Computed values

Q: What does r2SCAN ΔSCF give for a N–vacancy defect pair (NO–VO) in rhombohedral perovskite LaAlO3 (charge +1, atom: N with 2 Al at 1.86 to 1.95 Å and 4 La at 2.56 to 2.75 Å, part of the defect) (remark: such values missed their lab check)?
A: The N 1s core-level binding energy shift relative to substitutional N on the O site in charge state -1 is 0.58 eV, the initial-state N 1s binding-energy shift with respect to the N_O defect with charge -1 is 0.71 eV and the final-state relaxation contribution to the N 1s BE shift (reference: N on the O sublattice at charge -1) is -0.13 eV.

Task: estimate the result of a collision-limit estimate on r2SCAN-D4//PBE0-D3(BJ) for the gas-phase reaction W(CO)5(NH3) → W(CO)5 + NH3 (remark: not checked against measurements).
Answer: upper-limit estimate of log10(k∞ / s⁻¹) at T = 200 °C 1.8, upper-limit estimate of log10(k∞ / s⁻¹) at T = 300 °C 4.5 and upper-limit estimate of log10(k∞ / s⁻¹) at T = 400 °C 6.4